{"compound": "bulk SiGe (F-43m) in which 3.7% of the silicon sites are occupied by tin (impurity density 8.7×10²⁰ cm⁻³)", "system": "ordered alloy, periodic array of neutral dopants, at the undoped r2SCAN lattice, site symmetry -43m", "method": "r2SCAN", "remark": "not checked against measurements", "mean nearest-neighbor distance of Sn [Å]": 2.554, "displacement of Sn from the lattice site [Å]": 0.00, "mean nearest-neighbor distance of the replaced atom in the undoped host [Å]": 2.402}
{"compound": "Ge (Fd-3m) with Sn on 1.56% of the Ge sites (6.8×10²⁰ cm⁻³)", "system": "periodic array of neutral dopants, at the undoped r2SCAN lattice, site symmetry -43m", "method": "r2SCAN", "remark": "not checked against measurements", "mean nearest-neighbor distance of Sn [Å]": 2.585, "displacement of Sn from the lattice site [Å]": 0.00, "mean nearest-neighbor distance of the replaced atom in the undoped host [Å]": 2.458}